Simulation summary

| formula | symmetry | theory | result |
|---|---|---|---|
| TlAg₂AsS₄ | I222 | r2SCAN+rVV10 | net magnetization 0.00 μ_B/atom |
| CsCoI₃ | P6₃/mmc | PBE | site magnetic moment (max.) 2.37 μB; net magnetization 0.00 T; energy change from FM to the most stable non-FM ordering -8 meV per magnetic atom |
| CsAuCl₂ | I4/mcm | r2SCAN | mean atomic volume 34.6 A^3/atom |
| Rb2GeS3 | C2/m | PBE | theoretical density 2.89 g/cm3; decomposition energy (negative if stable) -50 meV/atom; crystal binding energy relative to isolated atoms 3.37 eV per atom |